r²SCAN gives a boron–fluorine defect pair (B_C–Fᵢ) in 4H-SiC (4H polytype, charge +1, Cs symmetry, local vibrational mode: the 2nd highest of 2, in a phonon gap) a share of the mode's kinetic energy (on the defect's F) of 0.27, a share of the mode's kinetic energy (on the defect's B) of 0.17, a share of the mode's kinetic energy (on a Si 1.92 Å from the defect's B) of 0.12, a share of the mode's kinetic energy (on a Si 1.67 Å from the defect's F) of 0.10, a share of the mode's kinetic energy (on a Si 1.91 Å from the defect's B) of 0.06 and an angle of the motion from the c axis (for the defect's F) of 2 degrees.
r²SCAN gives a beryllium–fluorine defect pair (Be_Ga–Fᵢ) in hexagonal GaN (charge 0, C1 symmetry, local vibrational mode: the 5th highest of 5, in a phonon gap) a share of the mode's kinetic energy (on an N 1.53 Å from the defect's F) of 0.25, a share of the mode's kinetic energy (on the defect's F) of 0.21, a share of the mode's kinetic energy (on a nearby Ga) of 0.09, a share of the mode's kinetic energy (on the defect's Be) of 0.02 and an angle of the motion from the c axis (for the defect's F) of 74 degrees.
r²SCAN gives a cadmium–silicon defect pair (Cd_In–Si_In) in zinc blende InP (charge 0, Cs symmetry, local vibrational mode: the 8th highest of 8 found about its light atoms, in a phonon gap) (remark: further local modes may be missing) a share of the mode's kinetic energy (on a P 2.32 Å from the defect's Si, the lower in share of 2 such) of 0.03 and an angle of the motion from a ⟨110⟩ direction (for the defect's Si) of 10 degrees.